Crystal, Space group, Case, Functional, Remark, "Shortest Cd–As separation, defect charge +1 [Å]", "Cd off-site displacement, q = +1 [Å]"
InAl₃As₄, "P4̄3m, cubic", "substitutional Cd on the Al site (Cd_Al), an ordered alloy", DD-RSH-CAM, this charge state isn't settled, 2.64, 0.02